DFT results

Bi2BaO4 (No. 166), 2D slab, 2 monolayers by rVV10 => effective mass of electrons 2.51 m_0
RhMnTiGe (No. 216) by hybrid DFT (HSE06) => effective mass of electrons 3.57 m_0
ordered Zn0.25Cd0.75S0.25Se0.5Te0.25 (No. 38) by TASK => effective mass of electrons 0.17 m_0
ordered Cs1.5Na0.5AuAs (No. 6) by DFT (PBEsol) => effective mass of electrons 0.49 m_0
ordered Mg0.5Zn0.5Se0.125Te0.875 (No. 25) by optPBE-vdW => effective mass of electrons 0.14 m_0
Hg4AuAg3S4 (No. 2) by DFT (PBEsol) (remark: doubtful: it relaxed to a cell whose proportions differ from the given one's by over 8%) => effective mass of electrons 0.23 m_0
Nb4Pb2Sr3O15 (No. 156) by mBEEF => effective mass of electrons 0.90 m_0
AuAgK4Br10 (No. 99) by DFT (PBEsol) (remark: doubtful: the gap is so narrow that the bands may be inverted) => effective mass of electrons 0.17 m_0
ordered W0.5Mo0.5S0.5Se1.5 (No. 10), 2D slab, 2 monolayers by MS1 (remark: doubtful) => effective mass of electrons 0.52 m_0
CrAgP2S6 (No. 13) by DFT (r2SCAN) (remark: not the ground state) => effective mass of electrons 1.49 m_0
Ca2TeCl2 (No. 164) by SCAN => effective mass of electrons 0.56 m_0
ordered Sc0.2Al0.8N (No. 71) by GAM => effective mass of electrons 0.49 m_0
Zn2Hg2S3Se (Pm) by hybrid DFT (HSE06) => effective mass of electrons 0.12 m_0
ordered CdTe0.5Se0.5 (No. 115) by DFT (r2SCAN) => effective mass of electrons 0.09 m_0
SrThBr6 (Pmma), sheet, 1 layer by r2SCAN+D3(BJ) (remark: doubtful) => effective mass of electrons 9.30 m_0
HfSn2SiO8 (Immm) by TASK => effective mass of electrons 0.36 m_0